Calculations on monoclinic zirconium oxide [P21/c] with DFT (r2SCAN) (remark: without LO-TO splitting) yield a highest optical phonon frequency at Γ of 748 1/cm. As measured, it has a highest zone-centre phonon of 757 cm⁻¹ (monoclinic, highest Raman-active mode, Raman spectroscopy).